Computed values

With r2SCAN+rVV10, we obtain for In9Ge10As29Se52 glass (remark: a learned potential made the glass) a mean Born charge (As) of 1.01 e, a mean Born charge (Ge) of 2.37 e, a mean Born charge (In) of 3.02 e and a mean Born charge (Se) of -1.55 e. Calculations on amorphous In70Mg30 oxide with r2SCAN+rVV10 (remark: a learned potential made the glass) yield a mean Born charge (In) of 3.18 e, a mean Born charge (Mg) of 2.06 e and a mean Born charge (O) of -2.10 e. Calculations on amorphous Si63Al37 oxynitride with 19% N with r2SCAN+rVV10 (remark: a learned potential made the glass) yield a mean Born charge (Al) of 2.72 e, a mean Born charge (N) of -2.07 e, a mean Born charge (O) of -1.76 e and a mean Born charge (Si) of 3.20 e. With r2SCAN+rVV10, we obtain for 82.4TiO2·17.6Nb2O5 glass (remark: a learned potential made the glass) a mean Born charge (Nb) of 6.39 e, a mean Born charge (O) of -2.61 e and a mean Born charge (Ti) of 5.34 e. With r2SCAN+rVV10, we obtain for 72HfO2·28SrO glass (remark: a learned potential made the glass) a mean Born charge (Hf) of 4.70 e, a mean Born charge (O) of -2.39 e and a mean Born charge (Sr) of 2.60 e. With r2SCAN+rVV10, we obtain for amorphous Sn54Mg26Ga20 oxide (remark: a learned potential made the glass) a mean Born charge (Ga) of 2.98 e, a mean Born charge (Mg) of 2.15 e, a mean Born charge (O) of -2.01 e and a mean Born charge (Sn) of 3.97 e. With r2SCAN+rVV10, we obtain for amorphous Sn50Si30W20 oxide (remark: a learned potential made the glass) a mean Born charge (O) of -1.85 e, a mean Born charge (Si) of 3.41 e, a mean Born charge (Sn) of 4.08 e and a mean Born charge (W) of 4.93 e. With r2SCAN+rVV10, we obtain for Ge12As23Sb25Se40 glass (remark: a learned potential made the glass) a mean Born charge (As) of -0.07 e, a mean Born charge (Ge) of 2.23 e, a mean Born charge (Sb) of 1.99 e and a mean Born charge (Se) of -1.85 e.